Computed values

When SrCaSn2O6 (strontium calcium tin oxide) (Pmn21) is calculated with DFT (r2SCAN), the constant-volume specific heat capacity at 298 K is 0.432 J g⁻¹ K⁻¹.

We ran r²SCAN+rVV10 on InIrF6 (indium iridium fluoride) (C2/m) and found that its constant-volume specific heat capacity at 298 K is 0.390 J g⁻¹ K⁻¹.

We ran DFT (r2SCAN) on KCdZn2(BO3)2F (P-31c) and found that its constant-volume specific heat capacity at 298 K is 0.550 J g⁻¹ K⁻¹.

When aluminum selenide (Cc) is calculated with DFT (r2SCAN), the constant-volume specific heat capacity at 298 K is 0.385 J g⁻¹ K⁻¹.

When Cs2HAsO4·2H2O (P21/c) is calculated with DFT (r2SCAN), the constant-volume specific heat capacity at 298 K is 0.472 J g⁻¹ K⁻¹.

We ran DFT (r2SCAN) on tetragonal europium orthovanadate (I41/amd) and found that its constant-volume specific heat capacity at 298 K is 0.422 J g⁻¹ K⁻¹.

We ran DFT (r2SCAN) on CsGa3 (I-4m2) and found that its constant-volume specific heat capacity at 298 K is 0.282 J g⁻¹ K⁻¹.

We ran DFT (r2SCAN) on CaAlSiO4F (C2/c) and found that its constant-volume specific heat capacity at 298 K is 0.753 J g⁻¹ K⁻¹.

We ran DFT (r2SCAN) on hafnium(IV) sulfate (Pnma) and found that its constant-volume specific heat capacity at 298 K is 0.464 J g⁻¹ K⁻¹.

We ran r²SCAN+U on double perovskite Tb2NiMnO6 and found that its constant-volume specific heat capacity at 298 K is 0.365 J g⁻¹ K⁻¹.

We ran DFT (r2SCAN) on RbZn2(HPO4)(PO4) (P-1) and found that its constant-volume specific heat capacity at 298 K is 0.561 J g⁻¹ K⁻¹.

We ran DFT (r2SCAN) on gadolinium molybdate (C2/c) and found that its constant-volume specific heat capacity at 298 K is 0.397 J g⁻¹ K⁻¹.

We ran DFT (r2SCAN) on MnGa2Se4 (I-4) and found that its constant-volume specific heat capacity at 298 K is 0.323 J g⁻¹ K⁻¹.

We ran DFT (r2SCAN) on Ag2HgGeSeS3 (Cm) and found that its constant-volume specific heat capacity at 298 K is 0.281 J g⁻¹ K⁻¹.

We ran DFT (r2SCAN) on tsumgallite (gallium oxyhydroxide) and found that its constant-volume specific heat capacity at 298 K is 0.572 J g⁻¹ K⁻¹.

When Te3SeO8 (P-1) is calculated with r²SCAN+rVV10, the constant-volume specific heat capacity at 298 K is 0.396 J g⁻¹ K⁻¹.

When CuV2F12 (copper vanadium fluoride) (P-1) is calculated with r²SCAN+rVV10, the constant-volume specific heat capacity at 298 K is 0.751 J g⁻¹ K⁻¹.

When Ba3NbAs3O (Pnma) is calculated with r²SCAN+rVV10, the constant-volume specific heat capacity at 298 K is 0.249 J g⁻¹ K⁻¹.

We ran DFT (r2SCAN) on Cu2GaAlO4 (copper gallium aluminum oxide) (P-3m1) and found that its constant-volume specific heat capacity at 298 K is 0.511 J g⁻¹ K⁻¹.

We ran r²SCAN+rVV10 on Mg2SiSe4 (I-42m) and found that its constant-volume specific heat capacity at 298 K is 0.401 J g⁻¹ K⁻¹.

When LaAuOTe (Cmme) is calculated with DFT (r2SCAN), the constant-volume specific heat capacity at 298 K is 0.194 J g⁻¹ K⁻¹.

We ran r²SCAN+rVV10 on KMnSb (potassium manganese antimonide) (P4/nmm) and found that its constant-volume specific heat capacity at 298 K is 0.336 J g⁻¹ K⁻¹.

When KCu2NbS4 (potassium copper niobium sulfide) (Ama2) is calculated with DFT (r2SCAN), the constant-volume specific heat capacity at 298 K is 0.467 J g⁻¹ K⁻¹.

When PdTiF6 (palladium titanium fluoride) (R-3) is calculated with DFT (r2SCAN), the constant-volume specific heat capacity at 298 K is 0.618 J g⁻¹ K⁻¹.